Computed values

formula  method  remark  base-10 logarithm of the desorption rate constant in s⁻¹ at 200 °C  base-10 logarithm of the desorption rate constant in s⁻¹ at 300 °C  base-10 logarithm of the desorption rate constant in s⁻¹ at 400 °C
adsorbed Al(CH$_3$)F$_2$ on the Al-terminated ZrAl$_3$(110) slab in the D0₂₃ structure  detailed balance with unit sticking on optB88-vdW//rev-vdW-DF2  the same calculation in rev-vdW-DF2 missed its lab check on binding energies  -3.2  0.4  2.9
HF adsorbed on Al/Ru-terminated RuAl(110)  detailed balance with unit sticking on rev-vdW-DF2  this method missed its lab check on binding energies  11.3  11.7  11.9
CH$_3$CHCH$_2$ adsorbed on Al/Cu-terminated η2-CuAl(001) (axes b < c < a)  detailed balance with unit sticking on r2SCAN+rVV10//rev-vdW-DF2  the same calculation in rev-vdW-DF2 missed its lab check on binding energies  4.7  6.9  8.5
H$_2$O* on Al-terminated Ni$_2$Al$_3$(10$\bar{1}$1)  detailed balance with unit sticking on optB88-vdW//rev-vdW-DF2  the same calculation in rev-vdW-DF2 missed its lab check on binding energies  7.9  9.1  9.9